Calculated properties

outward diffusion of N at the W(110) surface, the most weakly bound atom of an adsorbed layer of 10.5 N atoms/nm² (6 per cell), with the others left on the surface, from its most stable site 2.15 to 4.3 Å deep to that up to 2.15 Å deep / r2SCAN+rVV10 + harmonic transition-state theory on rescaled rev-vdW-DF2 geometries and vibrations (remark: not checked against measurements) / log10 of the rate constant in s⁻¹ (200 °C): -1.4 / log10 of the rate constant in s⁻¹ (300 °C): 1.1 / log10 of the rate constant in s⁻¹ (400 °C): 2.9
outward diffusion of C at the Ni/Si-terminated NiSi(010) surface, axes b < a < c, 1.7 C atoms/nm², from its most stable site up to 2.15 Å deep to that on the surface / r2SCAN+rVV10 + harmonic transition-state theory on rescaled rev-vdW-DF2 geometries and vibrations (remark: not checked against measurements; a host atom moved far off its site; the saddle leads to a state with a displaced host atom) / log10 of the rate constant in s⁻¹ (200 °C): 4.8 / log10 of the rate constant in s⁻¹ (300 °C): 6.2 / log10 of the rate constant in s⁻¹ (400 °C): 7.2
glassy Ta₂O₅, reaction Ta-O + H2S → Ta-SH + H-O of one molecule with one Ta-O bond, single typical site: bond length 2.02 Å, Ta under attack with 6 O neighbors, departing O with 2 Ta neighbors and a bond angle of 167° / transition-state theory on r2SCAN+rVV10 (remark: not checked against measurements; a learned potential made the glass; other bonds change too; the search is unsure in glasses with a metal; includes the molecule's move from another atom, where it may react more easily; the attacked bond doesn't fully break; no tunnelling or back reaction) / log10 of the rate constant in s⁻¹ (once the molecule is beside the bond, 400 °C): 2.1 / log10 of the rate constant in s⁻¹ (once the molecule is beside the bond, 900 °C): 6.9
glassy MgSiO₃, reaction Mg-O + H2 → Mg-H + H-O of one molecule with one Mg-O bond, at one 1.91 Å bond chosen for a low-lying TS, where the attacked Mg has 5 O neighbors and the leaving O has 1 Si and 2 Mg, at 88° and 170° to the bond / transition-state theory on r2SCAN+rVV10 (remark: not checked against measurements; a learned potential made the glass; other bonds change too; may be several orders of magnitude too high; the search is unsure in glasses with a metal; rough, as the saddle's unstable mode wasn't resolved; the attacked bond doesn't fully break; no tunnelling or back reaction) / log10 of the rate constant in s⁻¹ (once the molecule is beside the bond, 25 °C): -11.6 / log10 of the rate per bond in s⁻¹ (in equilibrium with the gas at 1 bar, 25 °C): -15.6
inward diffusion of B at the Cu(110) surface, 1.8 B atoms/nm², from its most stable site on the surface to that up to 2.15 Å deep / rev-vdW-DF2 + harmonic transition-state theory (remark: not checked against measurements; the saddle leads to a state with a displaced host atom) / log10 of the rate constant in s⁻¹ (200 °C): 10.4 / log10 of the rate constant in s⁻¹ (300 °C): 10.8 / log10 of the rate constant in s⁻¹ (400 °C): 11.1
inward diffusion of F at the Co/Si-terminated CoSi2(110) surface, 1.2 F atoms/nm², from its most stable site on the surface to that up to 2.15 Å deep / BEEF-vdW + harmonic transition-state theory on rescaled rev-vdW-DF2 geometries and vibrations (remark: not checked against measurements) / log10 of the rate constant in s⁻¹ (200 °C): -34.1 / log10 of the rate constant in s⁻¹ (300 °C): -26.0 / log10 of the rate constant in s⁻¹ (400 °C): -20.3
hydrogen in-diffusion at Mo(100), 1.3 H atoms per nm², from the lowest-energy adsorption site to the lowest-energy subsurface site at depth ≤ 2.15 Å, without tunneling / RPBE + harmonic transition-state theory on rescaled rev-vdW-DF2 geometries and vibrations (remark: the same calculation in rev-vdW-DF2 missed its lab check; rough, as the saddle is mainly a motion of other atoms) / log10 of the rate constant in s⁻¹ (200 °C): -1.4 / log10 of the rate constant in s⁻¹ (300 °C): 1.1 / log10 of the rate constant in s⁻¹ (400 °C): 2.9
inward migration of oxygen at the Si/Ti-terminated (0001) surface of Ti₅Si₃, 2.1 × 10¹⁴ O atoms/cm², migration from the most favorable site no deeper than 2.15 Å to the most favorable one 2.15–4.3 Å deep / BEEF-vdW + harmonic transition-state theory on rescaled rev-vdW-DF2 geometries and vibrations (remark: not checked against measurements) / log10 of the rate constant in s⁻¹ (200 °C): -14.8 / log10 of the rate constant in s⁻¹ (300 °C): -9.9 / log10 of the rate constant in s⁻¹ (400 °C): -6.6
amorphous La2Si2O7, reaction Si-O + CH3OH → Si-OCH3 + H-O of one molecule with one Si-O bond, at one 1.63 Å bond picked for a low transition state and for a low product, with the attacked Si bonded to 4 O, and the leaving O to 1 Si and 2 La at angles of 100° and 130° to the bond / transition-state theory on r2SCAN+rVV10 (remark: not checked against measurements; a learned potential made the glass; other bonds change too; the search is unsure in glasses with a metal; the highest of 2 saddles; includes the molecule's move from another atom, where it may react more easily; no tunnelling or back reaction) / log10 of the rate constant in s⁻¹ (once the molecule is beside the bond, 400 °C): 11.7 / log10 of the rate constant in s⁻¹ (once the molecule is beside the bond, 900 °C): 12.1
glassy Ta₃N₅, reaction Ta-N + NH3 → Ta-NH2 + H-N of one molecule with one Ta-N bond, breaking one 1.97 Å bond, chosen for its low saddle-point energy, between an attacked Ta with 5 N ligands and a leaving N linking 3 Ta at 100° and 135° to the bond / transition-state theory on r2SCAN+rVV10 (remark: not checked against measurements; a learned potential made the glass; other bonds change too; the search is unsure in glasses with a metal; includes the molecule's move from another atom, where it may react more easily; the attacked bond doesn't fully break; no tunnelling or back reaction) / log10 of the rate constant in s⁻¹ (once the molecule is beside the bond, 400 °C): 9.9 / log10 of the rate constant in s⁻¹ (once the molecule is beside the bond, 900 °C): 11.2
glassy HfAl₂O₅, reaction Hf-O + NH3 → Hf-NH2 + H-O of one molecule with one Hf-O bond, one typical reaction site, bond length 2 Å, first shell of the attacked Hf: 7 O, of the leaving O: 1 Al and 2 Hf at 103° and 121° to the bond / transition-state theory on r2SCAN+rVV10 (remark: not checked against measurements; a learned potential made the glass; other bonds change too; may be several orders of magnitude too high; the search is unsure in glasses with a metal; the attacked bond doesn't fully break; no tunnelling or back reaction) / log10 of the rate constant in s⁻¹ (once the molecule is beside the bond, 25 °C): -14.5 / log10 of the rate per bond in s⁻¹ (in equilibrium with the gas at 1 bar, 25 °C): -36.5
inward diffusion of B at the Ru(10-10) surface, 1.4 B atoms/nm², from its most stable site up to 2.15 Å deep to that 2.15 to 4.3 Å deep / RPBE + harmonic transition-state theory on rescaled rev-vdW-DF2 geometries and vibrations (remark: not checked against measurements; a host atom moved far off its site) / log10 of the rate constant in s⁻¹ (200 °C): -13.0 / log10 of the rate constant in s⁻¹ (300 °C): -8.5 / log10 of the rate constant in s⁻¹ (400 °C): -5.3
bulkward diffusion of N at Ni(111) (ferromagnetic), 2.1 nitrogen atoms nm⁻², surface to subsurface (depth ≤ 2.15 Å), most stable site in each region / BEEF-vdW + harmonic transition-state theory on rescaled rev-vdW-DF2 geometries and vibrations (remark: the same calculation in rev-vdW-DF2 missed its lab check) / log10 of the rate constant in s⁻¹ (200 °C): 1.0 / log10 of the rate constant in s⁻¹ (300 °C): 3.1 / log10 of the rate constant in s⁻¹ (400 °C): 4.6
the gas-phase reaction Al(CH3)Br2 → AlBr + CH3Br / transition-state theory on r2SCAN-D4//PBE0-D3(BJ) with Lindemann falloff (remark: the same calculation in ωB97M-V missed its lab check on main-group rates; the program warned about an electronic state) / log10 of the rate constant in s⁻¹ (300 °C, in 100 Pa of N2): -22.8
outward diffusion of N at the Al-terminated θ-CuAl2(001) surface, the most weakly bound atom of an adsorbed layer of 5.5 N atoms/nm² (4 per cell), with the others left on the surface, from its most stable site 2.15 to 5 Å deep to that up to 2.15 Å deep / r2SCAN+rVV10 + harmonic transition-state theory on rescaled rev-vdW-DF2 geometries and vibrations (remark: not checked against measurements) / log10 of the rate constant in s⁻¹ (200 °C): 0.9 / log10 of the rate constant in s⁻¹ (300 °C): 3.0 / log10 of the rate constant in s⁻¹ (400 °C): 4.5
S out-diffusion at the Si-terminated C54-TiSi₂(111) surface, a < b < c, areal density 1.5 S nm⁻², outward hop from the lowest-energy site no deeper than 2.15 Å to the lowest-energy on-surface site / BEEF-vdW + harmonic transition-state theory on rescaled rev-vdW-DF2 geometries and vibrations (remark: not checked against measurements; the clean surface is partly reconstructed; a host atom moved far off its site; metastable, as a structure with a displaced host atom lies lower; the saddle leads to a state with a displaced host atom) / log10 of the rate constant in s⁻¹ (200 °C): 9.5 / log10 of the rate constant in s⁻¹ (300 °C): 10.0 / log10 of the rate constant in s⁻¹ (400 °C): 10.4
outward migration of oxygen at Ti(0001), 1.9 O/nm², subsurface (≤ 2.15 Å deep) → surface, most stable site of each / BEEF-vdW + harmonic transition-state theory on rescaled rev-vdW-DF2 geometries and vibrations (remark: the same calculation in rev-vdW-DF2 missed its lab check; magnetic, but relaxed without spin) / log10 of the rate constant in s⁻¹ (200 °C): 5.2 / log10 of the rate constant in s⁻¹ (300 °C): 6.6 / log10 of the rate constant in s⁻¹ (400 °C): 7.6
diffusion of subsurface N toward the Al/Ru-terminated RuAl(110) surface, N_sub → N_ads between lowest-energy sites, starting depth ≤ 2.15 Å, weakest-bound of 4 adatoms per cell (5.3 nm⁻²), the rest coadsorbed / BEEF-vdW + harmonic transition-state theory on rescaled rev-vdW-DF2 geometries and vibrations (remark: not checked against measurements) / log10 of the rate constant in s⁻¹ (200 °C): 9.1 / log10 of the rate constant in s⁻¹ (300 °C): 9.8 / log10 of the rate constant in s⁻¹ (400 °C): 10.3
inward diffusion of S at the Si-terminated Mo3Si(110) surface, 1.5 S atoms/nm², from its most stable site up to 2.15 Å deep to that 2.15 to 4.3 Å deep / rev-vdW-DF2 + harmonic transition-state theory (remark: not checked against measurements; a host atom moved far off its site; metastable, as a structure with a displaced host atom lies lower) / log10 of the rate constant in s⁻¹ (200 °C): -14.6 / log10 of the rate constant in s⁻¹ (300 °C): -9.9 / log10 of the rate constant in s⁻¹ (400 °C): -6.6
outward N diffusion at Al₃Ti(110) (Al-terminated), N_sub → N_ads between lowest-energy sites, starting depth ≤ 2.15 Å, weakest-bound of 4 adatoms per cell (5.7 nm⁻²), the rest coadsorbed / r2SCAN+rVV10 + harmonic transition-state theory on rescaled rev-vdW-DF2 geometries and vibrations (remark: not checked against measurements) / log10 of the rate constant in s⁻¹ (200 °C): 9.1 / log10 of the rate constant in s⁻¹ (300 °C): 9.8 / log10 of the rate constant in s⁻¹ (400 °C): 10.3
glassy GeSe, reaction Ge-Se + NH3 → Ge-NH2 + H-Se of one molecule with one Ge-Se bond, single representative bond, d(Ge–Se) = 2.4 Å, ∠Ge–Se–Ge = 94°, attacked Ge bonded to 2 Se + 2 Ge, leaving Se to 2 Ge / transition-state theory on r2SCAN+rVV10 (remark: not checked against measurements; a learned potential made the glass; other bonds change too; may be several orders of magnitude too high; a higher saddle may lie on the way; no tunnelling or back reaction) / log10 of the rate constant in s⁻¹ (once the molecule is beside the bond, 25 °C): -9.1 / log10 of the rate per bond in s⁻¹ (in equilibrium with the gas at 1 bar, 25 °C): -22.8